First-principles data

When Y4Ni4Al (C2/m) is calculated with r2SCAN, the width of hyperbolic range is 0.00 eV and the mean interband ε2 from 800 to 2500 nm is 42.

When Rh2Zn5 (R-3m) is calculated with r2SCAN, the width of hyperbolic range is 0.00 eV and the mean interband ε2 from 800 to 2500 nm is 25.

We ran r2SCAN on LaMg3In2 (C2/m) and found that its width of hyperbolic range is 0.00 eV and its mean interband ε2 from 800 to 2500 nm is 46.

We ran r2SCAN on monoclinic Pd₅Bi₄ (C2/m) and found that its width of hyperbolic range is 0.00 eV and its mean interband ε2 from 800 to 2500 nm is 53.

We ran r2SCAN on rhombohedral ordered AuSb₀.₅As₀.₅ (R-3m) and found that its width of hyperbolic range is 0.00 eV and its mean interband ε2 from 800 to 2500 nm is 68.

We ran r2SCAN on tetragonal Ba₂SrAg₂ (P4/mbm) and found that its width of hyperbolic range is 0.00 eV and its mean interband ε2 from 800 to 2500 nm is 34.

We ran r2SCAN on tetragonal Ba₂SrMg (P4/mmm) and found that its width of hyperbolic range is 0.00 eV and its mean interband ε2 from 800 to 2500 nm is 25.

We ran r2SCAN on orthorhombic Co₃B (Cmcm) and found that its width of hyperbolic range is 0.00 eV and its mean interband ε2 from 800 to 2500 nm is 40.

When Mg3IrAg2In3 (P-62m) is calculated with r2SCAN, the width of hyperbolic range is 0.00 eV and the mean interband ε2 from 800 to 2500 nm is 58.

When orthorhombic AuGeTe₂ (Pmm2) is calculated with r2SCAN+rVV10, the width of hyperbolic range is 0.00 eV and the mean interband ε2 from 800 to 2500 nm is 54.

We ran r2SCAN on orthorhombic MnCu₄Al (Cmmm) and found that its width of hyperbolic range is 0.00 eV and its mean interband ε2 from 800 to 2500 nm is 18.

When tetragonal Sr₄Pd₄Al (P4₂/n) is calculated with r2SCAN, the width of hyperbolic range is 0.00 eV and the mean interband ε2 from 800 to 2500 nm is 31.